1. alpha-quartz SiO$_2$: DFT (PBEsol) energy per atom referenced to the P41212 structure 1.50 meV per atom